Ba2SmInSe5 (Cmc21, No. 36)
functional: r²SCAN+rVV10
remark: 4f levels left out
theoretical non-polar reference's band gap: 0.18 eV

schiavinatoite (NbBO4), at 300 K
functional: r2SCAN
frequency below which heat is carried in 100 nm grains (50%): 162 cm-1
frequency below which heat is carried in 100 nm grains (90%): 339 cm-1

V2C (P-3m1)
functional: r2SCAN
rms displacement along one axis at 0 K (V): 0.036 Å
rms displacement along one axis at 0 K (C): 0.049 Å

NbO(AsO4) (P4/n, No. 85), at 300 K
functional: r2SCAN
lattice thermal conductivity (a): 11 W/(m K)
lattice thermal conductivity (b): 11 W/(m K)
lattice thermal conductivity (c): 5.8 W/(m K)

Zn2CoTa2O8 (C2/c, No. 15)
functional: r²SCAN+U
remark: without LO-TO splitting
highest zone-center phonon: 857 cm⁻¹

ZnS (P3m1, No. 156)
functional: HSE06
electronic permittivity: 5.13
refractive index: 2.27
birefringence: 0.005
reflectance below the gap: 0.150
electronic polarisability: 5.42 Å³ per formula unit
experiment: ZnS (cubic, F-43m): refractive index = 2.3 (at 1060 nm, 298 K); ZnS (phase not stated): electronic permittivity = 5.13 (square of refractive index); ZnS (wurtzite, P63mc): size of the birefringence = 0.004 (single crystal, at 1400 nm)

Ba7Pt(BO3)6 (R-3)
functional: r2SCAN
nearest neighbours (B–O): 1.36 Å
nearest neighbours (Pt–O): 2.05 Å
nearest neighbours (Ba–O): 2.64 Å

Ga2TeS2 (I41md, No. 109)
functional: r²SCAN+rVV10 and r²SCAN
largest shear thickness coupling k2: 0.4 %
largest clamped film e31f: 0.13 C/m²
largest harvesting figure: 0.3 GPa

orthorhombic HoAlO3
functional: r2SCAN
vibrational free energy (50 K): 75 meV/atom
vibrational free energy (100 K): 73 meV/atom
vibrational free energy (200 K): 66 meV/atom
vibrational free energy (298 K): 53 meV/atom
vibrational free energy (600 K): -23 meV/atom
vibrational free energy (1000 K): -178 meV/atom

wurtz-stannite AgCd2GaSe4, holes in the valence band
functional: HSE06+SOC
highest power factor over relaxation time (with a coefficient of at least 100 microvolt per K, 300 K): 5.0 ×10¹⁰ W/(m K² s)

MgZn7Se8 (F-43m, No. 216), holes in the valence band
functional: HSE06+SOC
highest power factor over relaxation time (300 K): 7.0 ×10¹⁰ W/(m K² s)
highest power factor over relaxation time (600 K): 23 ×10¹⁰ W/(m K² s)
highest power factor over relaxation time (900 K): 40 ×10¹⁰ W/(m K² s)

Ba2MgIrO6 (Fm-3m, No. 225), at 600 K
functional: r2SCAN
median free path (heat carriers): 24 nm
median speed (heat carriers): 3.0 km/s
median lifetime (heat carriers): 8.6 ps

cubic perovskite SrSiO3
functional: r2SCAN
mean longitudinal polar phonon: 94 meV

half-Heusler NbIrGe (F-43m, No. 216)
functional: r2SCAN
electron Frohlich coupling: 0.180
electron polaron binding: 5.9 meV
electron polaron mass: 0.26 m_e
hole Frohlich coupling: 0.291
hole polaron binding: 9.6 meV
hole polaron mass: 0.76 m_e

RbZn4P3 (P4/mmm), holes
functional: HSE06+SOC
Seebeck coefficient at 300 K (doping 1e+18 per cm³): 582 μV/K
Seebeck coefficient at 300 K (doping 1e+19 per cm³): 385 μV/K
Seebeck coefficient at 300 K (doping 1e+20 per cm³): 197 μV/K
Seebeck coefficient at 300 K (doping 1e+21 per cm³): 54 μV/K

BaSrZrSnO6 (F-43m), electrons
functional: HSE06+SOC
Seebeck coefficient at 600 K (doping 1e+18 per cm³): -546 μV/K
Seebeck coefficient at 600 K (doping 1e+19 per cm³): -358 μV/K
Seebeck coefficient at 600 K (doping 1e+20 per cm³): -217 μV/K
Seebeck coefficient at 600 K (doping 1e+21 per cm³): -121 μV/K

Ba3TeO6 (P21/c, No. 14)
functional: r2SCAN
strongest infrared line: 376 cm-1
strongest infrared line's intensity: 834 km/mol
total infrared intensity: 6956 km/mol
highest polar longitudinal frequency: 682 cm-1

Pt2In2O7 (Fd-3m, No. 227), at 600 K
functional: r2SCAN
lattice thermal conductivity: 7.4 W/(m K)
isotopically pure lattice thermal conductivity: 7.4 W/(m K)
lattice thermal conductivity in 100 nm grains: 4.3 W/(m K)
lattice thermal diffusivity: 2.2 mm²/s
isochoric heat capacity: 3.34 MJ/(m³ K)
heat capacity weighted anharmonic linewidth percent of frequency: 2.6

Ca3Ga3TaSi2O14 (P321, No. 150)
functional: r2SCAN
electronic permittivity: 3.27
ionic permittivity: 20.4
refractive index: 1.81
birefringence: 0.068
reflectance below the gap: 0.083
electronic polarisability: 29.2 Å³ per formula unit

Ga4As3N (P-43m, No. 215), CB electrons
functional: r²SCAN+SOC
remark: The undoped crystal's own electrons and holes change the coefficient by 10 μV/K or more up to 10²⁰ per cm³ at 300 K, up to 10²⁰ at 600 K and up to 10²⁰ at 900 K, and the second set's often at heavier doping and lower temperature too. Those values, of which some even have their sign reversed, hang on the overlap, and on giving electrons and holes the same relaxation time. r2SCAN can close a real gap. HSE06 gives these bands no gap
Seebeck coefficient at 600 K (doping 1e+18 per cm³): 23 μV/K
Seebeck coefficient at 600 K (doping 1e+19 per cm³): 21 μV/K
Seebeck coefficient at 600 K (doping 1e+20 per cm³): -6 μV/K

YScWO6 (P-31c)
functional: r2SCAN
static dielectric constant: 28.2

AuCu3-type YPt3
functional: PBEsol+SOC
phonon-limited resistivity at 300 K: 17.0 μΩ cm

Ag2B2SeS3 (C2, No. 5)
functional: r2SCAN
static dielectric constant: 9.9

Mg4MnTe5 (I-4, No. 82), at 300 K
functional: r²SCAN+rVV10
lattice thermal conductivity within one 100 nm grain (a): 4.4 W/(m K)
lattice thermal conductivity within one 100 nm grain (b): 4.4 W/(m K)
lattice thermal conductivity within one 100 nm grain (c): 4.3 W/(m K)